Task: estimate the r²SCAN+rVV10 result for the reaction C5H7O2* + H2O → Hacac + OH* at a full inhibitor layer of acetylacetone (enol) (bound by Hacac → C5H7O2* + ½ H2; 3.3 per nm²) on clean (110) surface of molybdenum (simulation cell cross-section 1.54 nm²) (remark: this method missed its lab check on layers' densities and losses; the reference surface relaxed to a lower form).
Answer: energy change of reaction from isolated reactants to adsorbed products -0.01 eV, ΔEr for non-interacting reactants going to non-interacting products 1.75 eV, reaction energy from the separated reactants to the separated products, with the surface annealed 1.03 eV and desorption energy E_des of the gas-phase product 1.76 eV